{"compound": "bare tetragonal W2N(001), of the β-Mo2N type", "system": "bis(ethylcyclopentadienyl)ruthenium adsorbed on a full inhibitor layer of (dimethylamino)trimethylsilane (bound by SiMe3(NMe2) → SiC5H14N* + ½ H2; 2.0 per nm²), 1.46 nm² cell", "method": "r²SCAN+rVV10", "remark": "not checked against measurements; its electronic state is in doubt; the slab has a lower form", "molecular ΔE_ads (negative for binding) [eV]": -1.06}
{"compound": "bare Ru(0001)", "system": "(cyclopentadienyl)tris(dimethylamido)hafnium adsorbed on a full inhibitor layer of butyltrihydroxysilane (bound by Si(nBu)(OH)3 → SiC4H11O3* + ½ H2; 5.1 per nm²), less one molecule per cell,, 1.57 nm² cell, gas at 10 Pa", "method": "transition-state theory on r²SCAN+rVV10", "remark": "not checked against measurements; the reference layer relaxed to a lower form; with estimated vibrations", "lg θeq for molecular adsorption at 250 °C, with no reactions considered": -9.1}
{"compound": "Si(100)-(2×1) with one Si–NH2 and one Si–H per dimer and all Si–NH2 sites along the same edge of the row", "system": "reaction Si-H* + Ru(tmm)(CO)3 → Si-Ru(CO)3(tmm·H)* (Ru(tmm)(CO)3 = tricarbonyl(trimethylenemethane)ruthenium) at a full inhibitor layer of butanethiol (bound by BuSH + NH2* → C4H9S* + NH3; 3.4 per nm²), less one molecule per cell,, 1.18 nm² surface unit cell, gas-phase pressure of 10 Pa", "method": "transition-state theory on optB88-vdW//r²SCAN+rVV10", "remark": "not checked against measurements; its electronic state is in doubt; the product can fall back, so it assumes a further step that takes 1 s; with estimated vibrations", "log10 of the net rate per site in s⁻¹ at 150 °C, ignoring competing reactions": -11.9, "log10 of the net rate per site in s⁻¹ at 250 °C, ignoring competing reactions": -11.7, "log10 of the net rate per site in s⁻¹ at 350 °C, ignoring competing reactions": -12.1}
{"compound": "Cu(111) (clean surface)", "system": "reaction [C6H6N]* + SiH2(NEt2)2 → NEt2* + [C6H6N]SiH2(NEt2) (SiH2(NEt2)2 = bis(diethylamino)silane) at a full inhibitor layer of aniline (bound by aniline → C6H6N* + ½ H2; 5.4 per nm²), 1.48 nm² surface unit cell", "method": "optB88-vdW//r²SCAN+rVV10", "remark": "not checked against measurements; a higher saddle may lie on the way; a surface atom is drawn up, over an unknown barrier; an unconfirmed saddle; the top may be a constrained point on the way into the layer", "ETS relative to the separated reactants [eV]": 1.66, "activation barrier from the adsorbed state [eV]": 2.42}
{"compound": "bare W(110)", "system": "reaction CoCp2 → C10H9Co* + H* (by C-H scission; CoCp2 = bis(cyclopentadienyl)cobalt), 1.13 nm² cell", "method": "rev-vdW-DF2//r²SCAN+rVV10", "remark": "not checked against measurements", "adsorbed-product state energy with respect to the isolated reactants [eV]": -4.45}
{"compound": "hydroxylated hexagonal La2O3(0001), with 10.0 OH per nm²", "system": "reaction [C6H6N]* + HfCl4 → Cl* + [C6H6N]HfCl3 at a full inhibitor layer of aniline (bound by aniline + OH* → C6H6N* + H2O; 3.3 per nm²), less one molecule per cell,, 1.20 nm² cell", "method": "ωB97M-V//r²SCAN+rVV10", "remark": "not checked against measurements; from a constrained structure, not a true saddle; the constraint may raise the top; the products lie above the transition state; the slab has a lower form; the surface has many forms, and lower ones may exist", "ETS relative to the separated reactants [eV]": -1.44}
{"compound": "amorphous Al2O3 surface with an OH density of 7.2 nm⁻²", "system": "(cyclopentadienyl)indium adsorbed on a full inhibitor layer of (dimethylamino)trimethylsilane (bound by SiMe3(NMe2) + H* → SiC3H9* + C2H7N; 2.7 per nm²), 1.11 nm² surface unit cell, gas-phase pressure of 10 Pa", "method": "transition-state theory on rev-vdW-DF2//r²SCAN+rVV10", "remark": "not checked against measurements; one patch of a glass that a learned potential made; the slab has a lower form; with estimated vibrations", "lg θeq for molecular adsorption at 250 °C, with no reactions considered": -8.5}
{"compound": "amorphous HfO2 with 6.7 OH per nm²", "system": "reaction O-[C5H10F3Si]* + Hf(NMe2)4 → O-Hf(NMe2)3* + [C5H10F3Si]NMe2 (Hf(NMe2)4 = tetrakis(dimethylamido)hafnium) at a full inhibitor layer of (dimethylamino)dimethyl(3,3,3-trifluoropropyl)silane (bound by SiMe2(C2H4CF3)(NMe2) + H* → SiC5H10F3* + C2H7N; 1.7 per nm²), 1.19 nm² cell", "method": "r²SCAN+rVV10", "remark": "an unconfirmed saddle; one patch of a glass that a learned potential made; other bonds change too", "Bader net atomic charge of the reacting O at the saddle point [e]": -1.53, "Bader net atomic charge of the reacting Si at the saddle point [e]": 2.93, "Bader net atomic charge of the reacting Hf at the saddle point [e]": 2.49, "Bader net atomic charge of the reacting N at the saddle point [e]": -1.28}
{"compound": "bare (100) face of TiN", "system": "reaction Ru(tmm)(CO)3 → Ru(tmm)(CO)2* + CO* (Ru(tmm)(CO)3 = tricarbonyl(trimethylenemethane)ruthenium) at a full inhibitor layer of CF3C2H4SH (bound by CF3C2H4SH → C3H4SF3* + ½ H2; 5.6 per nm²), less one molecule per cell,, 1.78 nm² surface unit cell", "method": "r²SCAN+rVV10", "remark": "not checked against measurements; a structure isn't fully relaxed; from a constrained structure, not a true saddle", "ETS relative to the separated reactants [eV]": 2.36, "shift of the transition-state energy by the inhibitor, inhibited less uninhibited surface, each at its best site [eV]": 3.13}
{"compound": "methylated amorphous SiO2 (a model of SiOCH), with 2.8 Si-CH3 and 1.4 OH per nm²", "system": "dicarbonyl(cyclopentadienyl)cobalt adsorbed on a full inhibitor layer of acetic acid (bound by AcOH + OH* → C2H3O2* + H2O; 0.7 per nm²), 1.45 nm² cell", "method": "ωB97M-V//r²SCAN+rVV10", "remark": "not checked against measurements; one patch of a glass that a learned potential made; the slab may have a lower form", "molecular ΔE_ads (negative for binding) [eV]": -0.82}
{"compound": "amorphous InGaZnO4 surface with an OH density of 6.9 nm⁻²", "system": "reaction O-H* + Hf(MeCp)2Me(OMe) → O-Hf(MeCp)2(OMe)* + CH4 (Hf(MeCp)2Me(OMe) = methoxo(methyl)bis(methylcyclopentadienyl)hafnium), 1.16 nm² surface unit cell, gas-phase pressure of 10 Pa", "method": "transition-state theory on ωB97M-V//r²SCAN+rVV10", "remark": "r2SCAN+rVV10 missed its lab check on sticking probabilities; one patch of a glass that a learned potential made; the slab has a lower form", "log k (base 10, k in s⁻¹) for the surface reaction from the adsorbed state at 250 °C": 7.0}
{"compound": "Co(0001), with a full layer of H in fcc hollows", "system": "reaction MoO2Cl2 → MoO2Cl* + Cl*, 0.84 nm² cell, gas at 10 Pa", "method": "transition-state theory on rev-vdW-DF2//r²SCAN+rVV10", "remark": "this method missed its lab check on sticking probabilities; an unconfirmed saddle; another reaction may be faster; the product can fall back, so it assumes a further step that takes 1 s; with estimated vibrations", "log10 of the net rate per site in s⁻¹ at 150 °C, ignoring competing reactions": -24.7, "log10 of the net rate per site in s⁻¹ at 250 °C, ignoring competing reactions": -22.4, "log10 of the net rate per site in s⁻¹ at 350 °C, ignoring competing reactions": -20.7, "log10 of the net rate per site in s⁻¹ at 450 °C, ignoring competing reactions": -19.5}
{"compound": "wurtzite CoO(0001) with 5.7 bridging OH per nm² (a model of cobalt's native oxide)", "system": "bis(dimethylamino)dimethylsilane adsorbed, 1.40 nm² cell, gas at 10 Pa", "method": "transition-state theory on HSE06-D3(BJ)//r²SCAN+rVV10", "remark": "not checked against measurements; includes a rearrangement of the surface", "lg θeq for molecular adsorption at 250 °C, with no reactions considered": -9.4}
{"compound": "a-TiO2 at 4.1 OH nm⁻² with surface-bound O-MoO2(acac)* from the MoO2(acac)2 + O-H* ligand-exchange step with Hacac elimination", "system": "reaction MoO2(acac)* + H2 → MoHO2* + Hacac, 1.46 nm² surface unit cell", "method": "r²SCAN+rVV10", "remark": "one patch of a glass that a learned potential made; the precursor's own reaction is doubtful", "interatomic distance across the newly formed Mo–H bond in the relaxed product [Å]": 1.72}
{"compound": "a-MoO3 surface (4.1 OH nm⁻²) representing the native oxide of molybdenum", "system": "reaction O-H* + HfCl4 → O-HfCl3* + HCl at a full inhibitor layer of bis(dimethylamino)dimethylsilane (bound by SiMe2(NMe2)2 + H* → SiC4H12N* + C2H7N; 2.0 per nm²), 1.46 nm² surface unit cell, gas-phase pressure of 10 Pa", "method": "transition-state theory on HSE06-D3(BJ)//r²SCAN+rVV10", "remark": "not checked against measurements; from a constrained structure, not a true saddle; one patch of a glass that a learned potential made; the products lie above the transition state; the top may be a constrained point on the way into the layer; with estimated vibrations", "activation energy for reaction out of the adsorbed state from the Arrhenius equation at 250 °C [eV]": 0.26, "log k (base 10, k in s⁻¹) for the surface reaction from the adsorbed state at 250 °C": 10.6, "lg of the reactive collision probability at the surface at 250 °C": 0.0}
{"compound": "θ-TaN(0001) (full NH layer at the lattice positions of the next N)", "system": "reaction N-H* + MoO2Cl2 → N-MoOCl2(OH)*, 0.89 nm² surface unit cell", "method": "r²SCAN+rVV10", "Bader net atomic charge of the reacting H at the saddle point [e]": 0.61, "Bader net atomic charge of the reacting Mo at the saddle point [e]": 2.26, "Bader net atomic charge of the reacting O at the saddle point [e]": -1.10}